DFT results

| crystal | functional | remark | thermal conductivity at 100 K [W/(m K)] | thermal conductivity at 150 K [W/(m K)] | thermal conductivity at 200 K [W/(m K)] | thermal conductivity at 250 K [W/(m K)] | thermal conductivity at 400 K [W/(m K)] | thermal conductivity at 500 K [W/(m K)] |
|---|---|---|---|---|---|---|---|---|
| amorphous TiZrAl (atomic ratio Ti:Zr:Al = 56:32:12) | DFT-r2SCAN | a learned potential made the glass; some cells are partly ordered; this method failed its lab check | 1.87 | 2.63 | 3.36 | 4.09 | 6.28 | 7.76 |